Calculated properties

Ru(EtCp)2 adsorbed on Ru(0001) precovered with 7.5 NH per nm², 1.59 nm² cell; rev-vdW-DF2; net Bader charge of the adsorbate -0.05 e; ΔΦ_ads 0.07 eV; highest adsorbate normal-mode frequency (harmonic approximation) 3141 cm^-1
N(CH₃)₂-precovered Mo(110) (4.5 N(CH₃)₂ per nm²) with adsorbed NH₃, 1.12 nm² cell; rev-vdW-DF2 (remark: the layer rearranges into a higher form than its reference, and a lower one may exist); net Bader charge of the adsorbate 0.03 e; ΔΦ_ads -0.26 eV; highest adsorbate normal-mode frequency (harmonic approximation) 3419 cm^-1